Calculations on AlGa3AsSb3 (Cm) with PET-MAD-S 1.6 (machine-learned potential) yield an average volume per atom of 27.6 A^3/atom.
Calculations on S_As (next to 1 Al and 3 Ga) in Al5GaAs3Sb3 (P3m1, No. 156) (1 in 12) with PBEsol (remark: doubtful) yield a total spin magnetic moment of the cell of 0.333 Bohr magnetons and a maximum site-projected spin moment of 0.037 Bohr magnetons.
Calculations on ZnNi2Co3Si9 (C2/c, No. 15) (far pair) with r2SCAN (remark: doubtful: the cell, or its vacuum, may be too small for this result) yield an E(pair) − E(isolated defects) of 0.172 eV.
With r2SCAN+SOC, we obtain for a neutral Pd-on-Zr antisite in ZrPtPd2 (P4/mmm) (32-atom cell, from the pure elements) a ΔEf of 2.88 eV.
Calculations on the (110) surface of Fr2ScInCl6 (Fm-3m) (15.4 Å film) with MS0 yield a theoretical E_gap of 3.46 eV.
With r2SCAN+rVV10, we obtain for Ba2CdZnO2S2 (P3m1) an enthalpy of formation of -1.99 eV per atom.
Calculations on AlInCu (Ima2, No. 46) with PET-OMat-S (machine-learned potential) yield a G_VRH of 19.39 GPa, a Hill-averaged Young's modulus of 53.48 GPa and a Poisson's ratio (Voigt–Reuss–Hill average) of 0.379.
Calculations on a neutral Lu-on-Y antisite (site 1 of 2) in La3Y2LuO9 (P3m1) (30-atom cell, from the pure elements) with r2SCAN+D3(BJ) yield a ΔEf of 0.18 eV.
With HSE12s, we obtain for the (100) facet of RhZnYGe2 (I-4m2, No. 119) (6.0 Å film) (remark: doubtful) a DOS near EF (about ±0.2 eV) of 0.444 states/eV per atom.
With PBEsol, we obtain for Nb2FePtSn2 (I-42d) an incompressibility of 174 GPa.
Calculations on AlNi4Fe3 (I4/mmm, No. 139) with HISS yield a net spin moment of 1.39 Bohr magnetons per atom.
With HSE06, we obtain for the (100) surface of Sr3AsBi (Pmmn) (7.2 Å film) an ionization potential of 3.97 eV.
Calculations on Ag9Cu2Ti16 (C2/m, No. 12) (far pair) with HSE06 yield a DOS near EF (about ±0.4 eV) of 0.508 states/eV per atom.
With MACE-MPA-0+D3(BJ) (machine-learned potential), we obtain for neutral Vac_P (next to 1 Al, 2 Ga and 1 In) in AlGaInP3 (P2_1, No. 4) (24-atom cell, from the pure elements) a ΔEf of 2.70 eV.
With PBEsol, we obtain for W6TaTi (P4/mmm, No. 123) a DOS near EF (about ±0.4 eV) of 0.580 states/eV per atom.
Calculations on SnTaS4 (P2_1/m, No. 11) with r2SCAN+D3(BJ) yield an average volume per atom of 21.3 A^3/atom.
With r2SCAN, we obtain for neutral Ba_Si in trigonal BaSi2 (54-atom cell) a mean outward relaxation of the nearest neighbours around the defect of 0.211 Å and a displacement d_max of the most displaced host atom of 0.402 Å.
With PBEsol, we obtain for H4MnO2Br2 (C2/m) (remark: not the ground state) a lattice parameter a of 7.852 Å, a b of 8.760 Å and a c of 3.859 Å.
With HSE12s+SOC, we obtain for the (110) facet of AlPt2Mg (P4/mmm, No. 123) (6.1 Å film) a theoretical E_gap of 0.00 eV.
Calculations on In3P2Sb (P3m1, No. 156) with r2SCAN yield a lattice parameter a of 4.315 Å and a c of 21.39 Å.
With MACE-MPA-0 (machine-learned potential), we obtain for AuHf4GeN2 (P-6m2, No. 187) (remark: without LO-TO splitting) a maximum zone-center phonon frequency (no LO-TO splitting) of 321 1/cm.
Calculations on a neutral Se vacancy (next to 1 Al, 2 Cr and 1 Zn) in Zn2Cr3AlSe8 (R-3m) (28-atom cell) with HSE06 (remark: doubtful) yield a theoretical largest energy gap near the Fermi level of 0.227 eV.
Calculations on In3Pt5 (Pbam, No. 55) with r2SCAN+rVV10 yield a DOS near EF (about ±0.4 eV) of 0.308 states/eV per atom.
With r2SCAN+D3(BJ), we obtain for neutral Va_Se (site 2 of 4) in VWS2Se2 (P3m1, No. 156) (36-atom cell) a mean outward relaxation of the nearest neighbours around the defect of -0.084 Å and a displacement d_max of the most displaced host atom of 0.094 Å.